CaMn2ZrO6 in R3; r²SCAN+U; electron band mass 2.10 mₑ
Bi4Cu3V2O14 in No. 2; r2SCAN meta-GGA; electron band mass 17.00 mₑ
RbAg2PSe3S in No. 8; r²SCAN+rVV10; electron band mass 0.21 mₑ
Mn7SbO8(AsO4) in No. 74; r²SCAN+U; electron band mass 0.38 mₑ
Rb2KNpSe4 in No. 10; r²SCAN+rVV10; electron band mass 3.20 mₑ
KErTe2 in R-3m; r²SCAN+rVV10; electron band mass 0.47 mₑ
CaAgP in No. 11; r2SCAN meta-GGA; electron band mass 0.13 mₑ
Tl2Bi2SnS6 in No. 162; r²SCAN+rVV10; electron band mass 0.47 mₑ
C18H42N4O4 in P-1; r²SCAN+rVV10; electron band mass 2.90 mₑ
C10H13NO in P1; r²SCAN+rVV10; electron band mass 2.00 mₑ
C10H14O3S2 in No. 4; r²SCAN+rVV10; electron band mass 5.90 mₑ
BaErF5 in No. 15; r2SCAN meta-GGA; electron band mass 0.71 mₑ